* Ra2MnCl6 in P-3m1, no. 164: r2SCAN+U mass per unit volume 4.96 g cm⁻³
* Ti2NiSi6 in Cmmm, no. 65: DFT-r2SCAN mass per unit volume 4.32 g cm⁻³, signed distance to the hull of all other phases (positive above) 13 meV atom⁻¹, atomisation energy per atom 5.14 eV atom⁻¹, total DOS at the Fermi energy 0.22 per eV per atom
* Ag2HfCl6 in P-31c, no. 163: r2SCAN+rVV10 mass per unit volume 4.60 g cm⁻³, atomisation energy per atom 3.83 eV atom⁻¹
* Tl2TcI6 in Fm-3m: r2SCAN+rVV10 mass per unit volume 6.27 g cm⁻³, signed distance to the hull of all other phases (positive above) -7 meV atom⁻¹, atomisation energy per atom 2.68 eV atom⁻¹
* La2SnS5 in Pbam: DFT-PBE mass per unit volume 5.05 g cm⁻³, signed distance to the hull of all other phases (positive above) -12 meV atom⁻¹, atomisation energy per atom 4.91 eV atom⁻¹, total DOS at the Fermi energy 0.02 per eV per atom
* ScB2C in Pbam, no. 55: DFT-PBE mass per unit volume 3.50 g cm⁻³, signed distance to the hull of all other phases (positive above) 48 meV atom⁻¹, atomisation energy per atom 6.70 eV atom⁻¹, total DOS at the Fermi energy 0.21 per eV per atom
* RbKBr in P-3m1: r2SCAN+rVV10 mass per unit volume 2.15 g cm⁻³, atomisation energy per atom 2.36 eV atom⁻¹, total DOS at the Fermi energy 0.278 per eV per atom
* ZnZrF6 in Fm-3m: DFT-r2SCAN mass per unit volume 3.44 g cm⁻³, signed distance to the hull of all other phases (positive above) 19 meV atom⁻¹, atomisation energy per atom 5.04 eV atom⁻¹
* BeSi2P2 in I41/amd: DFT-r2SCAN mass per unit volume 2.42 g cm⁻³, signed distance to the hull of all other phases (positive above) 47 meV atom⁻¹, atomisation energy per atom 4.30 eV atom⁻¹
* In2Te3 in Imm2: DFT-r2SCAN mass per unit volume 5.45 g cm⁻³, signed distance to the hull of all other phases (positive above) 3 meV atom⁻¹, atomisation energy per atom 2.77 eV atom⁻¹ [observed: In2Te3 (F-43m): density = 5.8 g/cm³, cohesive energy = 2.72 eV per atom (heats of formation)]
* TiAuGa in P-6m2, no. 187: DFT-r2SCAN mass per unit volume 10.61 g cm⁻³, signed distance to the hull of all other phases (positive above) 16 meV atom⁻¹, atomisation energy per atom 4.10 eV atom⁻¹, total DOS at the Fermi energy 0.56 per eV per atom
* SrLaNi2O6 in R32: DFT-r2SCAN mass per unit volume 6.64 g cm⁻³, signed distance to the hull of all other phases (positive above) 68 meV atom⁻¹, atomisation energy per atom 5.36 eV atom⁻¹, total DOS at the Fermi energy 0.13 per eV per atom
* NaMnO2 in I41/amd: r2SCAN+U mass per unit volume 4.29 g cm⁻³, signed distance to the hull of all other phases (positive above) 34 meV atom⁻¹ [observed: NaMnO2 (β, Pmmn): density = 4.2 g/cm³]
* SrPa2O6 in I4/mmm: DFT-r2SCAN mass per unit volume 8.68 g cm⁻³, signed distance to the hull of all other phases (positive above) 21 meV atom⁻¹, atomisation energy per atom 7.33 eV atom⁻¹
* RhNbO4 in I4_1md, no. 109: DFT-r2SCAN mass per unit volume 6.42 g cm⁻³, signed distance to the hull of all other phases (positive above) -12 meV atom⁻¹, atomisation energy per atom 5.94 eV atom⁻¹
* AuInSe2 in Ibam, no. 72: r2SCAN+rVV10 mass per unit volume 7.38 g cm⁻³, signed distance to the hull of all other phases (positive above) 5 meV atom⁻¹, atomisation energy per atom 3.40 eV atom⁻¹